First-principles data

Within r²SCAN, Ta2FeB2 in #127 is found to have a ΔE_f of -0.72 eV atom⁻¹.
NiTiSiO5 in #14 was studied in r²SCAN+U, where its ΔE_f equals -2.64 eV atom⁻¹.
Mn3AlAs3 in #136 was studied in r²SCAN+rVV10, where its ΔE_f equals -0.28 eV atom⁻¹.
Within r²SCAN, Y2Sc3Ni3 in #123 is found to have a ΔE_f of -0.30 eV atom⁻¹.
NaSbF6 in #148 was studied in r²SCAN, where its ΔE_f equals -2.73 eV atom⁻¹. Experiment gives NaSbF6 (Fm-3m) a formation enthalpy of -2060 kJ/mol, or -2.669 eV/atom (298 K).
BaZnO in Cmcm was studied in r²SCAN, where its ΔE_f equals -1.82 eV atom⁻¹.
Within GGA-PBEsol, V4Ga3Ge in #123 is found to have a ΔE_f of -0.18 eV atom⁻¹.
CaPt5In2 in I4/mmm was studied in r²SCAN, where its ΔE_f equals -0.58 eV atom⁻¹.
LuFe4P2 in #136 was studied in r²SCAN, where its ΔE_f equals -0.63 eV atom⁻¹.
Within r²SCAN+rVV10, rhombohedral GeSe (non-spin-polarized) is found to have a ΔE_f of -0.19 eV atom⁻¹. In the lab, GeSe (Pnma) shows a formation enthalpy of -50.3 kJ/mol (298.15 K).
Nb6Mn6BeSi4C in #189 was studied in r²SCAN, where its ΔE_f equals -0.44 eV atom⁻¹.
Within r²SCAN, KV4S8 in #187 is found to have a ΔE_f of -1.18 eV atom⁻¹.